Computed values

According to r²SCAN, Hf2GaZn3 in R-3m has a density of states within about 0.2 eV of the Fermi level of 0.716 states/eV per atom, a Drude plasma energy (mean over directions) of 4.241 eV, a Drude plasma energy (in the basal plane) of 4.231 eV, a Drude plasma energy (along c) of 4.260 eV, a resistivity times mean free path, ρλ (mean over directions) of 12.28 10⁻¹⁶ Ω m² and a resistivity times mean free path, ρλ (in the basal plane) of 12.38 10⁻¹⁶ Ω m².

At the MS0 level, D019 YMg3 shows a volume of 25.1 Å³ per atom.

At the r²SCAN level, CoNiCd2 in P4/mmm shows a lowest optical phonon at the zone centre (negative if imaginary) of 61.81 cm⁻¹.

At the r²SCAN level, SrCaLa4In2N2 in I4/mmm (under uniaxial strain of +2.4% in the [110] direction) (remark: without LO-TO splitting) shows a highest zone-center phonon of 384 cm⁻¹.

At the r²SCAN level, LaLuS2 in P4/mmm shows a density of states within about 0.2 eV of the Fermi level of 0.516 states/eV per atom, a mean Fermi velocity of 7.085 10⁵ m/s, a Drude plasma energy (mean over directions) of 6.248 eV, a Drude plasma energy (in the basal plane) of 6.204 eV, a Drude plasma energy (along c) of 6.335 eV and a resistivity times mean free path, ρλ (mean over directions) of 10.36 10⁻¹⁶ Ω m².

According to PBEsol, Hg2Cd2S3Se in P3m1 has a bulk modulus of 58 GPa.

According to r²SCAN, Zr4CoNi in I422 has a computed band gap of 0.00 eV.

According to r2SCANh, ordered In0.2Al0.8Sb in Imm2 (under biaxial strain of -1.5% in the (001) plane) has a computed band gap of 1.60 eV.

At the HSE06 level, Na3LiSr2Se4 in Cm shows a computed band gap of 3.44 eV.

According to rev-vdW-DF2, LaInGaAl2 in Cmcm has a formation energy of -0.38 eV per atom.

According to r²SCAN, MgZn5S3Te3 in P3m1 has a hole mass (harmonic mean over directions) of 0.371 m_e.

According to MACE-MPA-0 (machine-learned potential), RuNiCu in P3m1 has a shear modulus (Hill average) of 90.85 GPa, a Young's modulus (Hill average) of 236.3 GPa, an elastic constant C11 of 336.4 GPa, an elastic constant C12 of 142.8 GPa, an elastic constant C13 of 115.5 GPa and an elastic constant C33 of 358.9 GPa.

According to SCAN+rVV10, LiHSe in P-1 (constrained to the InHSe lattice) has a computed smallest direct gap of 1.823 eV.

At the r²SCAN level, BeTe in F-43m (-1.2% biaxial strain in the (110) plane) shows a density of 5.089 g/cm³, a mean distance to the nearest neighbour of 2.430 Å, a shortest distance from Te to its first shell of neighbours of 2.430 Å, a longest distance from Te to its first shell of neighbours of 2.445 Å and a strain normal to the (110) plane of 0.593 %. In experiments on unstrained BeTe (zincblende, F-43m), the density is 5.09 g/cm³ (calculated (X-ray) density).

According to optPBE-vdW, Ba2HFCl2 in P-4m2 has a shear modulus (Hill average) of 19.32 GPa, a Young's modulus (Hill average) of 49.90 GPa, an elastic constant C11 of 68.24 GPa, an elastic constant C12 of 22.58 GPa and an elastic constant C13 of 30.28 GPa.

At the MACE-MPA-0 (machine-learned potential) level, K2Mg2Si2O7 in P-31m shows a volume of 11.8 Å³ per atom.